DFT results

formula; space group; theory; volume [Å³ per atom]
Ir2NiO6; P321, no. 150; r2SCAN+U; 10.1
Cr3W; Cmcm, no. 63; r2SCAN; 13.4
Ga10NiY3; Pmmm, no. 47; r2SCAN; 18.7
Nb2O8PmY; I-4, no. 82; r2SCAN; 12.8
LiOPuSe; P4/nmm, no. 129; r2SCAN; 17.9
CrInTe2; P-3m1, no. 164; r2SCAN+rVV10; 27.5
Rb2STe3Y2; P3m1, no. 156; r2SCAN+rVV10; 34.1
In6La11Si4; I4/mmm, no. 139; r2SCAN; 30.0
NiRuTi4; P4/mmm, no. 123; r2SCAN; 14.8
Ag3TeS; P-1; r2SCAN; 23.0
N8ORaSi6; Imm2, no. 44; r2SCAN; 12.0
TlSnIF2; P21/m; r2SCAN+rVV10; 26.4